Computed values

| compound | theory | remark | computed E_Tauc [eV] |
|---|---|---|---|
| melt-quenched amorphous Se0.52Ge0.32In0.16 | r2SCAN with HSE06's shift | a learned potential made the glass; this method failed a lab check: Tauc gap, between like materials | 0.969 |
| melt-quenched amorphous Te0.49Se0.4Si0.06Ge0.05 | r2SCAN with HSE06's shift | a learned potential made the glass; this method failed a lab check: Tauc gap, between like materials | 0.804 |